DFT results

the gas-phase ion-pair formation e⁻ + GaHBr → GaH⁺ + Br⁻ + e⁻ by r2SCAN-D4//ωB97X-D3(BJ) (remark: not checked against measurements) => thermochemical reaction threshold ΔE(0 K) 7.67 eV
low-density a-InGaZnO4 (ρ = 5.53 g/cm³), O atom (bonded to 2 In and 2 Zn; 2.74 Å from the defect) at an O vacancy (charge 0; the missing O was bonded to 2 Ga and 3 Zn; nearest metals Zn at 1.7 Å, Ga at 1.7 Å, Ga at 2.3 Å, Zn at 2.4 Å and Zn at 2.5 Å) by DFT (r2SCAN) (remark: such values missed their lab check; a learned potential made the glass) => ¹⁷O quadrupole coupling C_Q (eQV_zz/h) 4.10 MHz, EFG asymmetry parameter η 0.10
gas-phase reaction GeMe3(vinyl) → GeHMe3 + C2H2 by PBE0-D3(BJ) => modulus of the imaginary harmonic frequency of the transition structure 308 cm⁻¹, internuclear distance of the partially broken C-H bond in the activated complex 1.230 Å, internuclear distance of the partially broken Ge-C bond in the activated complex 3.148 Å, length of the incipient Ge-H bond at the first-order saddle point 1.760 Å
a-Ir65N35, melt-quenched, static structure by LDA + Kubo-Greenwood on PBEsol geometries (remark: the same calculation in r2SCAN missed its lab check on glasses; some light atoms bonded to each other; partly a metal with trapped N2 molecules; its elements have begun to separate, so it may depend on the cell's size; not fully relaxed; a learned potential made the glass) => ρ_0 160 uOhm cm
amorphous Ga-Zn oxide (Ga:Zn = 2:1), O atom (bonded to 1 Ga and 2 Zn at 1.80 to 1.93 Å) (the highest in coupling of 3 such), defect-free, quenched sample 2 by DFT (r2SCAN) (remark: such values missed their lab check; a learned potential made the glass) => ¹⁷O quadrupole coupling C_Q (eQV_zz/h) 5.84 MHz, EFG asymmetry parameter η 0.10
Al/F co-substituted polar orthorhombic HfO2, Al at 6.25% of the cation sublattice and F at 3.12% of the anion sublattice, cell and ions relaxed to zero stress, single Hf30Al2O62F2 SQS cell, single-domain state, 1 along the long axis, 3 along P measured from the fluorite phase by DFT (LDA) (remark: not checked against measurements) => piezoelectric tensor component d33 -3.3 pm/V, piezoelectric tensor component d31 -4.1 pm/V, piezoelectric tensor component d32 -0.4 pm/V, piezoelectric tensor component d15 -11.3 pm/V, piezoelectric tensor component d24 6.9 pm/V, effective d33,f of a film clamped by its substrate, along c -4.53 pm/V
monoclinic zirconia in P21/c, complex formed by an interstitial H atom and interstitial O, most stable geometry for each charge state by DFT (r2SCAN) (remark: the pair may not be bound; not checked against measurements) => lowest of the three principal elastic dipole components, charge -3, Fermi level pinned to the VBM (positive = lattice dilation) 2.9 eV, median eigenvalue of P_ij for q = -3 and E_F = E_v (positive = lattice expansion) 12.0 eV, P_1 in the -3 charge state for E_F = E_v (elastic dipole principal values ordered P_1 ≥ P_2 ≥ P_3, positive for dilatation of the crystal) 16.7 eV
amorphous Si3N4 with 4.3 NH2 and 4.3 NH per nm², reaction [CHO2]* + Ru(tmm)(CO)3 → [CHO2]Ru(tmm)(CO)2* + CO (Ru(tmm)(CO)3 = tricarbonyl(trimethylenemethane)ruthenium) at a full inhibitor layer of HCOOH (bound by HCOOH + NH2* → CHO2* + NH3; 4.3 per nm²), 1.16 nm² cell, gas at 10 Pa by transition-state theory on r2SCAN+rVV10 (remark: not checked against measurements; an unconfirmed saddle; its edge-sharing tetrahedra may be unusually reactive; one patch of a glass that a learned potential made; the slab has a lower form; with estimated vibrations) => log₁₀ of the net reaction rate per surface site (s⁻¹) at 150 °C, side reactions ignored -15.6, log₁₀ of the net reaction rate per surface site (s⁻¹) at 250 °C, side reactions ignored -12.6, log₁₀ of the net reaction rate per surface site (s⁻¹) at 350 °C, side reactions ignored -10.6
the reaction cyclo[CCCHCHCH]* → CCHCHCHC* on Al-terminated Al3Ti(110) by harmonic transition-state theory on rev-vdW-DF2 (remark: this method missed its lab check on barriers) => log10(k_f/s⁻¹) at 200 °C 7.5, log10(k_f/s⁻¹) at 300 °C 8.5, log10(k_f/s⁻¹) at 400 °C 9.2, lg(k_rev/s⁻¹) at 300 °C 11.3
4H-silicon carbide in P63mc, complex formed by antisite C on the Si sublattice and an interstitial O atom, 4H polytype, charge 0, on the Si site with 4 C at 1.88 to 1.89 Å and the C site with 4 Si at 1.88 to 1.90 Å, atom: C with 4 C at 1.56 to 1.70 Å, part of the defect by DFT (r2SCAN) => ground-state Bader charge of C 0.08 e
methylated amorphous SiO2 with 2.8 Si-CH3/nm² and 1.4 OH/nm² (model of SiOCH), reaction [C4H10O3Si]H* + RuO4 → [C4H10O3Si]ORuO2(OH)* at a full inhibitor layer of butyltrihydroxysilane (bound by Si(nBu)(OH)3 → SiC4H11O3* + H*; 2.8 per nm²), simulation cell cross-section 1.45 nm² by r2SCAN+rVV10 (remark: an unconfirmed saddle; one patch of a glass that a learned potential made; the slab may have a lower form) => Bader charge on the reacting C atom in the transition state -0.77 e, Bader charge on the reacting H atom in the transition state 0.39 e
reaction Sc(MeCp)* + H* → Sc* + MeCpH* on Al/Sc-terminated Al3Sc(111), MeCpH: 1-methylcyclopentadiene by rev-vdW-DF2 (remark: this method missed its lab check; only an estimate, as no saddle converged) => activation barrier with respect to the separately adsorbed reactants 2.62 eV
wurtzite aluminum nitride in P63mc, complex formed by C at the N position and an Al vacancy defect, most stable geometry for each charge state by hybrid DFT (HSE06) (remark: the pair may not be bound; not checked against measurements) => lowest of the three principal elastic dipole components, charge -3, Fermi level pinned to the VBM (positive = lattice dilation) -7.9 eV, median eigenvalue of P_ij for q = -3 and E_F = E_v (positive = lattice expansion) 23.0 eV, P_1 in the -3 charge state for E_F = E_v (elastic dipole principal values ordered P_1 ≥ P_2 ≥ P_3, positive for dilatation of the crystal) 27.9 eV
amorphous In-Ga-Zn oxide (In:Ga:Zn = 2:1:1), O atom (bonded to 3 In; 3.05 Å from the defect) at interstitial H (charge +1; as a hydroxyl; nearest metals Ga at 2.5 Å, In at 2.6 Å, In at 2.6 Å, Zn at 2.8 Å and In at 2.9 Å) by HSE06 on r2SCAN geometries (remark: such values missed their lab check; a learned potential made the glass; the sign means little, as η is near 1) => ¹⁷O quadrupole coupling C_Q (eQV_zz/h) 3.94 MHz
gas-phase dissociative electron attachment e⁻ + SiF3(StBu) → SiF2(StBu) + F⁻ by r2SCAN-D4//ωB97X-D3(BJ) (remark: not checked against measurements) => thermochemical reaction threshold ΔE(0 K) 3.42 eV
4H-SiC (space group P6₃mc) in which Bi replaces 6.25% of the Si atoms (3.0×10²¹ cm⁻³), dopants: neutral and periodic, site: quasi-cubic, neighbors: 4 C, lattice: undoped r2SCAN, site symmetry: 3m, SOC: off by HSE06 on r2SCAN geometries (remark: not checked against measurements; another form is close in energy, and other methods may prefer it) => Fermi level position above the CBM (pristine host, same electron density, compensating jellium) 0.561 eV
aqueous conversion of [Ce(C2H5NO2)(OH)(H2O)5]³⁺ (distorted dodecahedral, singlet, ligand bound by 2 carboxyl O, protonated at amine N) to [Ce(C2H5NO2)(OH)(H2O)6]³⁺ (dodecahedral, singlet, ligand bound by 1 carboxyl O, protonated at amine N), balanced by liquid water; ligand, in any protonation state: glycinate by r2SCAN-D4/SMD//B3LYP-D4 with no outer waters (remark: not checked against measurements) => ΔG⦵ at 25 °C 8.3 kJ mol⁻¹
the reaction CH3CH2CH2C* → CH3CH2CHC* + H* on Ir(211) by rev-vdW-DF2 => carbon-hydrogen distance in the activated complex (bond being broken) 1.46 Å, abs(ν_imag) at the TS, rigid slab 661 cm⁻¹, transition-state net Bader charge of the adsorbate -0.24 e, change in forward activation energy on including zero-point energy -0.12 eV
copper (Cu) in Fm-3m, substitutional Li on the Cu site at the (111) extrinsic stacking fault by PBEsol on r2SCAN geometries (remark: not checked against measurements) => E_seg at the site nearest the fault plane, negative for binding -0.003 eV, E_seg at the most stable site near the fault, negative for binding -0.013 eV
gas-phase ion-pair formation e⁻ + SnH2(OMe)2 → SnH(OMe)2⁺ + H⁻ + e⁻ by B2GP-PLYP-D3(BJ)//ωB97X-D3(BJ) (remark: not checked against measurements) => thermochemical reaction threshold ΔE(0 K) 9.76 eV
m-hafnium oxide, interstitial C atom, total magnetization (μB): 0 for q = +4, 1 for q = +3, metastable minimum for q = +4 by DFT (r2SCAN) (remark: one charge is never the lowest (negative U); the host also self-traps holes; such barriers missed their lab check, and real ones can be far lower) => classical hole capture barrier at charge +3 from the configuration coordinate diagram 0.02 eV, ΔE_b for h⁺ capture (Marcus), initial charge state +3 0.01 eV
gas-phase reaction SiCl(OMe)3 → Si(OMe)3 + Cl by PBE0-D3(BJ) => Si-Cl bond length to the leaving ligand in the reactant 2.063 Å, total Wiberg-Mayer bond order to the leaving ligand 0.82, relaxed force constant of the bond that breaks 258 N/m, q_Bader(leaving ligand) in the reactant -0.78 e, electronic dissociation energy with fragments kept at their geometries in the reactant 504 kJ mol⁻¹
gas-phase reaction Si3H8 + H2O → SiH2(SiH3)(OH) + SiH4 by CCSD(T)//PBE0-D3(BJ) (remark: not checked against measurements) => enthalpy of reaction at 298 K -72.5 kJ mol⁻¹
decomposition of chemisorbed or physisorbed PH3 to surface-bound PH2 and H on Al/Co-terminated CoAl(110) by harmonic transition-state theory on rev-vdW-DF2 (remark: this method missed its lab check on barriers; the saddle is mainly another motion than the bond's breaking) => log10(k_f/s⁻¹) at 200 °C 11.2, log10(k_f/s⁻¹) at 300 °C 11.3, log10(k_f/s⁻¹) at 400 °C 11.4, log₁₀(k_−1/s⁻¹), reverse step, per site with θ = 1 for each reacting adsorbate, T = 300 °C 2.0, log10 of the reactive uptake coefficient per gas-surface collision at T = 300 °C 0.0